First-principles data

With DFT-r2SCAN, we obtain for C15 ZrMo2 [Fd-3m] (+1.6% biaxial strain in the (001) plane) a lowest zone-center optical phonon frequency (negative if imaginary) of 163.9 cm-1. Calculations on CuWO$_{3}$ [#221] (same cell size and shape as LiWO$_{3}$) with PET-OMat-S (machine-learned potential) yield a lowest zone-center optical phonon frequency (negative if imaginary) of -81.75 cm-1. With rigid-ion Morse (force field), we obtain for Li$_{2}$MgSi$_{2}$O$_{6}$ [#148] a lowest zone-center optical phonon frequency (negative if imaginary) of 42.20 cm-1. Calculations on ordered RbCl$_{0.8}$I$_{0.2}$ [#123] (same cell size and shape as Cs$_{5}$Cl$_{4}$I) with PET-OMAD-S (machine-learned potential) yield a lowest zone-center optical phonon frequency (negative if imaginary) of -27.34 cm-1. With PW91, we obtain for wurtzite gallium antimonide [#186] (-0.5% [11$\bar{2}$0] uniaxial strain) a lowest zone-center optical phonon frequency (negative if imaginary) of 39.74 cm-1. With DFT-PBE, we obtain for ordered AlAs$_{0.5}$Sb$_{0.5}$ [#160] (under biaxial strain of +0.8% in the (0001) plane) a lowest zone-center optical phonon frequency (negative if imaginary) of 60.18 cm-1. With DFT-PBEsol, we obtain for cubic perovskite cesium calcium fluoride [#221] a lowest zone-center optical phonon frequency (negative if imaginary) of 85.86 cm-1. Calculations on Al$_{4}$NbC$_{4}$ [#164] with SevenNet-0 (machine-learned potential) yield a lowest zone-center optical phonon frequency (negative if imaginary) of 60.39 cm-1. Calculations on a two-dimensional structure of ordered GaSe$_{0.5}$S$_{0.5}$ with DFT-r2SCAN yield a lowest zone-center optical phonon frequency (negative if imaginary) of 109.1 cm-1. With vdW-DF-cx, we obtain for ordered KCl$_{0.5}$Br$_{0.5}$ [#166] (-1.5% [11$\bar{2}$0] uniaxial strain) a lowest zone-center optical phonon frequency (negative if imaginary) of 88.04 cm-1. Calculations on NaNbS$_{3}$ [#161] with MACE-MPA-0+D3(BJ) (machine-learned potential) yield a lowest zone-center optical phonon frequency (negative if imaginary) of 55.58 cm-1. Calculations on Be$_{3}$Mn [#221] with DFT-r2SCAN yield a lowest zone-center optical phonon frequency (negative if imaginary) of 474.9 cm-1.